Simulation summary

| Compound | Symmetry | measured | Method | Calculated energy gap [eV] |
|---|---|---|---|---|
| tetragonal Lu$_2$BC$_2$ | I4/mmm | - | GGA-PBEsol | 0.0 |
| orthorhombic Pd$_3$Mg$_3$Li$_3$Si$_2$P | Imm2 | - | r²SCAN | 0.0 |
| GaGeAsTe | R3m | - | HSE | 0.6 |
| orthorhombic Al$_2$S$_3$ | Pnma | Al2S3 (wurtzite): band gap = 4.1 eV (298 K) | DD-RSH-CAM | 4.8 |